Computed values

MoTeSe [R3m] | PBE+D3(BJ) | elastic constant C33: 62.11 GPa | elastic constant C44: 27.64 GPa | Poisson's ratio (Hill average): 0.202
ordered Sn₀.₇₅Si₀.₁₂₅Ge₀.₁₂₅ [P4̄m2], 1:1 superlattice | GGA-PBEsol | elastic constant C33: 73.48 GPa | elastic constant C44: 31.69 GPa | Poisson's ratio (Hill average): 0.273 | Vickers hardness (empirical estimate): 3.885 GPa | longitudinal speed of sound in a polycrystal: 3.903 km/s | transverse speed of sound in a polycrystal: 2.181 km/s
Mo2TeSSe2 [R3m], 1 + 1 superlattice | PBE+D3(BJ) | elastic constant C33: 59.47 GPa | elastic constant C44: 23.53 GPa | Poisson's ratio (Hill average): 0.207
intermetallic LaThAg₄ [P6/mmm], 1:1 superlattice | r²SCAN | elastic constant C33: 68.92 GPa | elastic constant C44: 24.47 GPa | Poisson's ratio (Hill average): 0.347 | longitudinal speed of sound in a polycrystal: 3.278 km/s | transverse speed of sound in a polycrystal: 1.587 km/s | elastic Debye temperature: 184.9 K
MgZnCd2O4 [P-4m2], 1 + 1 superlattice | WC | elastic constant C33: 131.8 GPa | elastic constant C44: 33.74 GPa | Poisson's ratio (Hill average): 0.412 | longitudinal speed of sound in a polycrystal: 5.099 km/s | transverse speed of sound in a polycrystal: 1.976 km/s | elastic Debye temperature: 276.8 K
ordered ZnSe₀.₅Te₀.₅ [P3m1] | GGA-PBEsol | elastic constant C33: 111.4 GPa | elastic constant C44: 20.96 GPa | highest zone-centre vibration of the computed cell: 213.3 cm⁻¹ | Poisson's ratio (Hill average): 0.304 | longitudinal speed of sound in a polycrystal: 4.022 km/s | transverse speed of sound in a polycrystal: 2.134 km/s
CsSnICl₂ [P4/mmm] | GGA-PBE | elastic constant C33: 40.79 GPa | elastic constant C44: 4.07 GPa | highest zone-centre vibration of the computed cell: 71.30 cm⁻¹
WMoSe₂S₂ [P6̄m2], 2:2 superlattice | rVV10 | elastic constant C33: 56.33 GPa | elastic constant C44: 14.09 GPa | highest zone-centre vibration of the computed cell: 403.2 cm⁻¹ | Poisson's ratio (Hill average): 0.237